When MgCd2Zn5Se8 [P3m1, trigonal] is calculated with PBEsol, the C33 is 108.7 GPa, the C44 is 17.05 GPa, the Voigt-Reuss-Hill Poisson ratio ν_VRH is 0.337, the longitudinal sound speed in the polycrystalline material is 4.072 km/s, the transverse acoustic velocity vT in polycrystalline form is 2.018 km/s and the Debye temperature ΘD from the average sound velocity is 233.1 K. We ran HSE06 on Cs3Sc2AlSb3H3 [R3, rhombohedral] and found that its C33 is 25.24 GPa, its C44 is 10.34 GPa, its Voigt-Reuss-Hill Poisson ratio ν_VRH is 0.311, its longitudinal sound speed in the polycrystalline material is 3.053 km/s, its transverse acoustic velocity vT in polycrystalline form is 1.598 km/s and its Debye temperature ΘD from the average sound velocity is 167.2 K. We ran PBEsol on BaCaAg2Zn2 [P-3m1, trigonal] and found that its C33 is 47.89 GPa, its C44 is 12.02 GPa, its Voigt-Reuss-Hill Poisson ratio ν_VRH is 0.352, its longitudinal sound speed in the polycrystalline material is 3.201 km/s, its transverse acoustic velocity vT in polycrystalline form is 1.531 km/s and its Debye temperature ΘD from the average sound velocity is 176.9 K. When MnNbAl [P63/mmc, hexagonal] is calculated with HSEsol, the C33 is 210.0 GPa, the C44 is 56.10 GPa, the maximum atom-resolved spin moment is 3.872 μ_B, the Voigt-Reuss-Hill Poisson ratio ν_VRH is 0.241, the longitudinal sound speed in the polycrystalline material is 6.009 km/s and the transverse acoustic velocity vT in polycrystalline form is 3.508 km/s. We ran PBEsol on HgCd3S3Se [R3m, rhombohedral] and found that its C33 is 91.57 GPa, its C44 is 14.19 GPa, its Voigt-Reuss-Hill Poisson ratio ν_VRH is 0.370, its longitudinal sound speed in the polycrystalline material is 3.739 km/s, its transverse acoustic velocity vT in polycrystalline form is 1.698 km/s and its Debye temperature ΘD from the average sound velocity is 193.2 K. We ran PBEsol on Ti6Ga2P [P-62m, hexagonal] and found that its C33 is 201.4 GPa, its C44 is 93.57 GPa, its Voigt-Reuss-Hill Poisson ratio ν_VRH is 0.261, its longitudinal sound speed in the polycrystalline material is 6.743 km/s, its transverse acoustic velocity vT in polycrystalline form is 3.833 km/s and its Debye temperature ΘD from the average sound velocity is 508.6 K. We ran PBEsol on Cs3FBr2 [P-3m1, trigonal] and found that its C33 is 23.77 GPa, its C44 is 11.36 GPa, its Voigt-Reuss-Hill Poisson ratio ν_VRH is 0.327, its longitudinal sound speed in the polycrystalline material is 2.352 km/s, its transverse acoustic velocity vT in polycrystalline form is 1.193 km/s and its Debye temperature ΘD from the average sound velocity is 117.8 K. When MgY2ScN [P4/mmm, tetragonal] is calculated with PBEsol, the C33 is 156.8 GPa, the C44 is 64.57 GPa, the Voigt-Reuss-Hill Poisson ratio ν_VRH is 0.216, the longitudinal sound speed in the polycrystalline material is 6.177 km/s, the transverse acoustic velocity vT in polycrystalline form is 3.717 km/s and the Debye temperature ΘD from the average sound velocity is 444.3 K. We ran HSE06 on Ge3C [P63mc, hexagonal] and found that its C33 is 273.3 GPa, its C44 is 62.18 GPa, its Voigt-Reuss-Hill Poisson ratio ν_VRH is 0.225, its Vickers hardness HV from an empirical formula is 10.34 GPa, its longitudinal sound speed in the polycrystalline material is 5.873 km/s and its transverse acoustic velocity vT in polycrystalline form is 3.499 km/s. We ran r2SCAN on ordered GaP0.25As0.75 [I-42m, tetragonal] and found that its C33 is 122.5 GPa, its C44 is 63.38 GPa, its Voigt-Reuss-Hill Poisson ratio ν_VRH is 0.231, its Vickers hardness HV from an empirical formula is 7.556 GPa, its longitudinal sound speed in the polycrystalline material is 5.335 km/s and its transverse acoustic velocity vT in polycrystalline form is 3.156 km/s. When zirconium germanate [I41/amd, tetragonal] is calculated with PBEsol, the C33 is 435.8 GPa, the C44 is 86.15 GPa, the highest zone-center phonon frequency of the computed cell is 883.2 cm-1, the Voigt-Reuss-Hill Poisson ratio ν_VRH is 0.319, the longitudinal sound speed in the polycrystalline material is 7.696 km/s and the transverse acoustic velocity vT in polycrystalline form is 3.968 km/s. When TaTe2H [R3m, rhombohedral] is calculated with rev-vdW-DF2, the C33 is 40.25 GPa, the C44 is 13.86 GPa and the Voigt-Reuss-Hill Poisson ratio ν_VRH is 0.221. When Nb3IrPd2 [P4/mmm, tetragonal] is calculated with PBEsol, the C33 is 377.7 GPa, the C44 is 129.3 GPa, the Voigt-Reuss-Hill Poisson ratio ν_VRH is 0.324, the longitudinal sound speed in the polycrystalline material is 5.420 km/s, the transverse acoustic velocity vT in polycrystalline form is 2.764 km/s and the Debye temperature ΘD from the average sound velocity is 368.2 K. We ran PBEsol on RuPt4 [I4/m, tetragonal] and found that its C33 is 428.0 GPa, its C44 is 147.6 GPa, its Voigt-Reuss-Hill Poisson ratio ν_VRH is 0.321, its longitudinal sound speed in the polycrystalline material is 4.825 km/s, its transverse acoustic velocity vT in polycrystalline form is 2.478 km/s and its Debye temperature ΘD from the average sound velocity is 337.6 K. When RbNa2NbO4 [I-42m, tetragonal] is calculated with r2SCAN, the C33 is 47.60 GPa, the C44 is 16.86 GPa, the Voigt-Reuss-Hill Poisson ratio ν_VRH is 0.301, the longitudinal sound speed in the polycrystalline material is 4.392 km/s, the transverse acoustic velocity vT in polycrystalline form is 2.342 km/s and the Debye temperature ΘD from the average sound velocity is 304.4 K. When TiAgAl [P63/mmc] is calculated with PBEsol, the C33 is 176.4 GPa, the C44 is 51.24 GPa, the Voigt-Reuss-Hill Poisson ratio ν_VRH is 0.290, the longitudinal sound speed in the polycrystalline material is 5.681 km/s, the transverse acoustic velocity vT in polycrystalline form is 3.091 km/s and the Debye temperature ΘD from the average sound velocity is 406.2 K. We ran LDA on BaCd2O3 [P-3m1] and found that its C33 is 182.7 GPa, its C44 is 53.51 GPa, its Voigt-Reuss-Hill Poisson ratio ν_VRH is 0.346, its longitudinal sound speed in the polycrystalline material is 4.965 km/s, its transverse acoustic velocity vT in polycrystalline form is 2.410 km/s and its Debye temperature ΘD from the average sound velocity is 329.5 K. When Y2AsO2 [I4/mmm, tetragonal] is calculated with PBEsol, the C33 is 140.8 GPa, the C44 is 13.92 GPa, the Voigt-Reuss-Hill Poisson ratio ν_VRH is 0.327, the longitudinal sound speed in the polycrystalline material is 4.843 km/s, the transverse acoustic velocity vT in polycrystalline form is 2.455 km/s and the Debye temperature ΘD from the average sound velocity is 314.4 K. We ran PBEsol on InGa4AlAs6 [P3m1, trigonal] and found that its C33 is 146.2 GPa, its C44 is 29.93 GPa, its Voigt-Reuss-Hill Poisson ratio ν_VRH is 0.262, its Vickers hardness HV from an empirical formula is 5.679 GPa, its longitudinal sound speed in the polycrystalline material is 4.779 km/s and its transverse acoustic velocity vT in polycrystalline form is 2.713 km/s. We ran PBEsol on La3Te2S [P-3m1, trigonal] and found that its C33 is 87.56 GPa, its C44 is 57.10 GPa, its Voigt-Reuss-Hill Poisson ratio ν_VRH is 0.312, its longitudinal sound speed in the polycrystalline material is 4.064 km/s, its transverse acoustic velocity vT in polycrystalline form is 2.125 km/s and its Debye temperature ΘD from the average sound velocity is 228.5 K. When La2CuZnN [P4/mmm, tetragonal] is calculated with HSE06, the C33 is 142.4 GPa, the C44 is 45.31 GPa, the highest zone-center phonon frequency of the computed cell is 604.6 cm-1, the Voigt-Reuss-Hill Poisson ratio ν_VRH is 0.265, the longitudinal sound speed in the polycrystalline material is 4.583 km/s and the transverse acoustic velocity vT in polycrystalline form is 2.594 km/s. When ScBi2InO6 [R3, rhombohedral] is calculated with r2SCAN, the C33 is 119.0 GPa, the C44 is 35.53 GPa, the Voigt-Reuss-Hill Poisson ratio ν_VRH is 0.314, the longitudinal sound speed in the polycrystalline material is 4.128 km/s, the transverse acoustic velocity vT in polycrystalline form is 2.151 km/s and the Debye temperature ΘD from the average sound velocity is 296.3 K. When Ti4SnN2O [P-6m2, hexagonal] is calculated with PBEsol, the C33 is 338.8 GPa, the C44 is 101.6 GPa, the Voigt-Reuss-Hill Poisson ratio ν_VRH is 0.270, the longitudinal sound speed in the polycrystalline material is 7.290 km/s, the transverse acoustic velocity vT in polycrystalline form is 4.095 km/s and the Debye temperature ΘD from the average sound velocity is 596.4 K. When Ba4AsBiO [I4mm] is calculated with HISS, the C33 is 63.75 GPa, the C44 is 18.64 GPa, the highest zone-center phonon frequency of the computed cell is 277.1 cm-1, the Voigt-Reuss-Hill Poisson ratio ν_VRH is 0.261, the longitudinal sound speed in the polycrystalline material is 3.365 km/s and the transverse acoustic velocity vT in polycrystalline form is 1.913 km/s.